MACE-MPA-0 (machine-learned potential) run on MnAu2Sn6 (Immm, No. 71) (remark: doubtful: it relaxed to a cell whose proportions differ from the given one's by over 8%; without LO-TO splitting) finished: top optical phonon = 168 cm-1
rVV10 run on Sn2HfF8 (C2/m) (remark: without LO-TO splitting) finished: top optical phonon = 576 cm-1
PET-OMat-S (machine-learned potential) run on KGaH2 (Cmcm) (remark: without LO-TO splitting) finished: top optical phonon = 1565 cm-1
MACE-MPA-0 (machine-learned potential) run on SrRhAs (P213, No. 198) (remark: without LO-TO splitting) finished: top optical phonon = 240 cm-1
PBEsol run on BiTeS2O (P4/nmm) (remark: without LO-TO splitting) finished: top optical phonon = 455 cm-1
PBEsol run on Y2RhAl4Ge2 (I4/mmm, No. 139) (remark: without LO-TO splitting) finished: top optical phonon = 368 cm-1
PET-OMat-S (machine-learned potential) run on FeCo3Ga2 (P4/mmm, No. 123) (remark: without LO-TO splitting) finished: top optical phonon = 279 cm-1
PBEsol run on Co5Cu2 (Immm) (remark: without LO-TO splitting) finished: top optical phonon = 279 cm-1
PET-OMAD-S (machine-learned potential) run on In2AlPAs2 (I-4m2) (remark: without LO-TO splitting) finished: top optical phonon = 348 cm-1
PET-OMAD-S (machine-learned potential) run on Au2InSn (Pmmn, No. 59) (remark: without LO-TO splitting) finished: top optical phonon = 176 cm-1
PBEsol run on BaMg3La2 (P4/mmm, No. 123) (remark: without LO-TO splitting) finished: top optical phonon = 202 cm-1
EAM (force field) run on Cu11Al (P-62m, No. 189) (remark: without LO-TO splitting) finished: top optical phonon = 285 cm-1